First-principles data

crystal & system & method & remark & result \\
\hline
Si$_{2}$H$_{6}$(ads) → SiH$_{3}$SiH$_{2}$(ads) + H(ads) on Ru(10$\bar{1}$5) at a Si precoverage of 5.9 nm⁻² & 1.35 nm² cell & rev-vdW-DF2 & - & d(Si–H) at the transition state for the bond being cleaved 2.03 Å; magnitude of the TS imaginary frequency with the slab atoms held fixed 366 cm⁻¹; net Bader charge of the adsorbate at the transition state 0.35 e; ZPE(TS) − ZPE(reactant state) -0.04 eV \\
SiH$_{2}$Cl–H bond-breaking step SiH$_{3}$Cl* → SiH$_{2}$Cl* + H* on Si-terminated Mo$_{3}$Si(110) with 3.0 CO nm⁻² preadsorbed & 1.35 nm² cell & rev-vdW-DF2 & - & d(Si–H) at the transition state for the bond being cleaved 2.31 Å; magnitude of the TS imaginary frequency with the slab atoms held fixed 406 cm⁻¹; net Bader charge of the adsorbate at the transition state -0.53 e; ZPE(TS) − ZPE(reactant state) -0.07 eV \\
reaction Si$_{3}$H$_{8}$* + F* → SiH$_{3}$SiH$_{2}$SiH$_{2}$* + HF* on Si-terminated C54-TiSi$_{2}$(111) precovered with 13.2 F per nm² & 1.36 nm² cell & rev-vdW-DF2 & the layer has a lower arrangement that the search missed; the barrier may be too high, as the path starts above the reactants' lowest state; the surface itself rearranges; the layer rearranges into a lower form than its reference; the search may have missed a lower arrangement of the layer; may include a further rebuilding of the surface; the layer is metastable & d(Si–H) at the transition state for the bond being cleaved 1.93 Å; H–F distance in the transition state, forming bond 1.11 Å; magnitude of the TS imaginary frequency with the slab atoms held fixed 521 cm⁻¹; net Bader charge of the adsorbate at the transition state -0.29 e; ZPE(TS) − ZPE(reactant state) -0.12 eV \\
SiH$_{3}$N(CH$_{3}$)$_{2}$* scission to SiH$_{2}$N(CH$_{3}$)$_{2}$* + H* over Ni-terminated δ-phase Ni$_{2}$Si (100) (lattice axes b < a < c) carrying 5.7 preadsorbed CO per nm² & 1.05 nm² cell & rev-vdW-DF2 & the layer rearranges into a higher form than its reference, and a lower one may exist & d(Si–H) at the transition state for the bond being cleaved 2.06 Å; magnitude of the TS imaginary frequency with the slab atoms held fixed 306 cm⁻¹; net Bader charge of the adsorbate at the transition state 0.17 e \\
dissociation of adsorbed SiH$_{2}$Cl$_{2}$ into adsorbed SiHCl$_{2}$ and H on Co/Si-terminated CoSi(100) at a preadsorbed Si coverage of 13.7 nm⁻² & 1.17 nm² cell & rev-vdW-DF2 & - & d(Si–H) at the transition state for the bond being cleaved 1.61 Å; magnitude of the TS imaginary frequency with the slab atoms held fixed 256 cm⁻¹; net Bader charge of the adsorbate at the transition state -0.28 e; ZPE(TS) − ZPE(reactant state) -0.08 eV \\
the reaction Si3H8* → SiH3SiH2SiH2* + H* on Ru/Si-terminated CsCl-type RuSi(110) precovered with 2.1 tmm per nm² & 0.97 nm² cell, tmm: trimethylenemethane & rev-vdW-DF2 & - & d(Si–H) at the transition state for the bond being cleaved 2.12 Å; magnitude of the TS imaginary frequency with the slab atoms held fixed 182 cm⁻¹; net Bader charge of the adsorbate at the transition state 0.15 e; ZPE(TS) − ZPE(reactant state) -0.04 eV \\
reaction Si3H8* + Cl* → SiH3SiH2SiH2* + HCl* on Si-terminated IrSi(011) (axes b < a < c) precovered with 7.6 Cl per nm² & 1.57 nm² cell & rev-vdW-DF2 & the layer rearranges into a higher form than its reference, and a lower one may exist & d(Si–H) at the transition state for the bond being cleaved 1.76 Å; H–Cl distance in the transition state, forming bond 1.66 Å; magnitude of the TS imaginary frequency with the slab atoms held fixed 715 cm⁻¹; net Bader charge of the adsorbate at the transition state -0.09 e; ZPE(TS) − ZPE(reactant state) -0.07 eV \\
the reaction cyclo[C(CH2CH3)(SiH3)CHCHCHCH]* → cyclo[C(CH2CH3)(SiH2)CHCHCHCH]* + H* on Co/Si-terminated CoSi2(110) & - & rev-vdW-DF2 & the barrier may be too low, as DFT didn't follow the whole path; it probably has a faster way to split & d(Si–H) at the transition state for the bond being cleaved 1.68 Å; magnitude of the TS imaginary frequency with the slab atoms held fixed 97 cm⁻¹; net Bader charge of the adsorbate at the transition state -1.21 e; ZPE(TS) − ZPE(reactant state) 0.03 eV \\
the reaction SiHOCH(CH3)2* → SiOCH(CH3)2* + H* on Si/Ti-terminated Ti5Si3(0001) & - & rev-vdW-DF2 & the program warned about an electronic state; the barrier may be too low, as DFT didn't follow the whole path & d(Si–H) at the transition state for the bond being cleaved 2.05 Å; magnitude of the TS imaginary frequency with the slab atoms held fixed 158 cm⁻¹; net Bader charge of the adsorbate at the transition state -1.12 e; ZPE(TS) − ZPE(reactant state) -0.07 eV \\
reaction Si3H8* + Cl* → SiH3SiH2SiH2* + HCl* on Si-terminated PtSi(011) (axes b < a < c) precovered with 6.3 Cl per nm² & 1.58 nm² cell & rev-vdW-DF2 & - & d(Si–H) at the transition state for the bond being cleaved 2.20 Å; H–Cl distance in the transition state, forming bond 1.71 Å; magnitude of the TS imaginary frequency with the slab atoms held fixed 637 cm⁻¹; net Bader charge of the adsorbate at the transition state 0.14 e; ZPE(TS) − ZPE(reactant state) -0.08 eV \\